Simulation summary

r2SCAN meta-GGA gives AgS2O7 in P-1 a phonon free energy F_ph(50 K) of 91 meV atom⁻¹, a phonon free energy F_ph(100 K) of 89 meV atom⁻¹, a phonon free energy F_ph(200 K) of 77 meV atom⁻¹, a phonon free energy F_ph(298 K) of 60 meV atom⁻¹, a phonon free energy F_ph(600 K) of -25 meV atom⁻¹ and a phonon free energy F_ph(1000 K) of -189 meV atom⁻¹.
r2SCAN meta-GGA gives MgZn3(CO3)4 in R-3 a phonon free energy F_ph(50 K) of 106 meV atom⁻¹, a phonon free energy F_ph(100 K) of 105 meV atom⁻¹, a phonon free energy F_ph(200 K) of 98 meV atom⁻¹, a phonon free energy F_ph(298 K) of 86 meV atom⁻¹, a phonon free energy F_ph(600 K) of 17 meV atom⁻¹ and a phonon free energy F_ph(1000 K) of -122 meV atom⁻¹.
r2SCAN meta-GGA predicts that ZrMoP in P-62m has a phonon free energy F_ph(50 K) of 44 meV atom⁻¹, a phonon free energy F_ph(100 K) of 42 meV atom⁻¹, a phonon free energy F_ph(200 K) of 31 meV atom⁻¹, a phonon free energy F_ph(298 K) of 10 meV atom⁻¹, a phonon free energy F_ph(600 K) of -96 meV atom⁻¹ and a phonon free energy F_ph(1000 K) of -295 meV atom⁻¹.
r2SCAN+U predicts that ScMoO4 in Pbcn has a phonon free energy F_ph(50 K) of 69 meV atom⁻¹, a phonon free energy F_ph(100 K) of 68 meV atom⁻¹, a phonon free energy F_ph(200 K) of 61 meV atom⁻¹, a phonon free energy F_ph(298 K) of 47 meV atom⁻¹, a phonon free energy F_ph(600 K) of -33 meV atom⁻¹ and a phonon free energy F_ph(1000 K) of -194 meV atom⁻¹.